First-principles data

β-Si₃N₄(0001) slab terminated by 6.0 NH₂ and 6.0 NH per square nanometer of surface, surface N atom (bonded to 2 H and Si, and to In of the adsorbate; donating 2 H bonds to N; 0.1 Å below the adsorbate-free surface's top heavy atom) beside intact adsorbed InCl3, adsorbed at an areal density of 0.67/nm² / HSE06 ΔSCF on r²SCAN+rVV10 geometries (remark: its lab check passed, but had no case like this) / core-level N 1s binding energy (from the vacuum level of the adsorbate-free surface, calibrated to one measured line) 402.91 eV / core-level N 1s binding-energy shift (relative to the substrate's own line) 2.47 eV
(101) surface of α-cristobalite SiO₂ with a single-silanol density of 4.9 nm⁻², N atom (in C4H13MoN2; bonded to 2 C and Mo; N-C 1.46 Å, N-Mo 1.90 Å) of the adsorbed product of the step O-Mo(NMe2)3* → O-MoH(NMe2)2* + MeN=CH2 (earlier: Mo(NMe2)4 binds at O-H and loses NMe2 as HNMe2), adsorbed at an areal density of 0.61/nm² / HSE06 ΔSCF on r²SCAN+rVV10 geometries (remark: its lab check passed, but had no case like this; not fully relaxed in its magnetic state; the product may have lower forms) / core-level N 1s binding energy (from the vacuum level of the adsorbate-free surface, calibrated to one measured line) 404.11 eV